r²SCAN gives a Zn atom (bonded to 3 O; to 4 O without the defect; 1.71 Å from the defect) at an O vacancy with one H 2.7 Å away (charge -1; as H on metal; the missing O was bonded to 4 Zn; the metals nearest to the vacant site are Zn at 1.6 Å, Zn at 1.7 Å, Zn at 1.7 Å, Zn at 2.8 Å and Zn at 3.1 Å) in amorphous ternary oxide containing indium and zinc in a mole ratio of 1 to 5 (remark: such values missed their lab check; a learned potential made the glass; metals trap two of the electrons, and in HSE06 such forms are almost never as stable as charge +1) a zinc-67 quadrupolar coupling C_Q of 16.2 MHz and an asymmetry η_Q of the quadrupole coupling tensor of 0.05.
LAK on r2SCAN geometries predicts that a Zn atom (bonded to 4 O at 1.93 to 2.05 Å) in amorphous Ga-Zn oxide (Ga:Zn = 1:5) (defect-free, quenched sample 4) (remark: such values missed their lab check; a learned potential made the glass) has a zinc-67 quadrupolar coupling C_Q of 16.3 MHz.
HSE06 on r2SCAN geometries gives a Zn atom (neighbours O at 1.98, 2.00 and 2.02 Å; H at 1.62 Å; nearest metal Zn at 2.80 Å; 1.62 Å from the defect) at an O vacancy holding two H (charge 0; as two H on metals; the missing O was bonded to 1 In and 3 Zn; nearest metals Zn at 1.8 Å, In at 1.8 Å, Zn at 2.2 Å, Zn at 2.7 Å and In at 3.2 Å) in amorphous ternary oxide containing indium and zinc in a mole ratio of 1 to 2 (remark: such values missed their lab check; a learned potential made the glass) a zinc-67 quadrupolar coupling C_Q of 29.5 MHz and an asymmetry η_Q of the quadrupole coupling tensor of 0.53.